When a C-for-O substitution in barium lanthanum ruthenium oxide Ba2LaRuO6 [R-3] (1/18 substitution) is calculated with DFT (r2SCAN) (remark: not the ground state), the total magnetic moment per cell is 7 Bohr magnetons and the max. atomic spin moment ms is 1.813 Bohr magnetons. We ran DFT (r2SCAN) on Fe5Co4 intermetallic [I4/mmm] and found that its magnetic moment per atom is 2.4 μB per atom. When a Hf-for-Ti substitution in ScTiNi intermetallic [P-62m] (1/9 substitution) is calculated with AM05 (remark: doubtful: it includes the strain energy of another functional's geometry), the substitutional energy is 0.0 eV. We ran HLE17 on PbGeGa2F10 [C2] (remark: doubtful) and found that its mh* (harmonic average over directions) is 5.924 m_e. We ran SevenNet-l3i5 (machine-learned potential) on Hf3SiC [Cmcm] and found that its formation energy is -0.9 eV atom⁻¹. We ran BEEF-vdW on ordered Ta0.5Nb2.5Ir [P-4m2] and found that its DOS within ~0.4 eV of EF is 0.757 states/eV per atom. We ran hybrid DFT (HSE06) on a neutral Te-on-Se antisite in Cd5Se2Te3 [Imm2] (30-atom cell, from the pure elements) and found that its formation enthalpy is 0.3 eV. When the tin titanium oxide Sn2TiO4 [P42/mbc] is calculated with DFT-LDA (remark: doubtful: it includes the strain energy of another functional's geometry), the formation energy is -2.3 eV atom⁻¹.